Experiment gives CdTe (F-43m) a defect level below the conduction band of 0.85 eV (for Sn, deep donor, Cd site). According to r2SCAN, a tin-for-cadmium substitution (SnCd) in zincblende CdTe (in its lowest form at each charge) (remark: not checked against measurements) has a transition level above valence band (+1/0) of 0.68 eV, a pressure coefficient of the transition level's height above the valence band (+1/0) of 21 meV/GPa and a pressure coefficient of the transition level's depth below the conduction band (+1/0) of 59 meV/GPa.

At the HISS level, a magnesium-for-titanium substitution (MgTi) in anatase (TiO$_{2}$) (net spin 2 μB at charge +2 and 1 μB at charge +1) (remark: the same atoms are lower as another defect; the host itself traps this carrier about as well; this method missed its lab check) shows a transition level above valence band (+2/+1) of 1.13 eV and a transition level below conduction band (+2/+1) of 3.34 eV.